Computed values

Task: estimate the r2SCAN meta-GGA result for AlPdHf [P-62c, #190].
Answer: reflectance (450 nm) 54 %, reflectance (550 nm) 58 %, reflectance (633 nm) 55 % and reflectance (650 nm) 55 %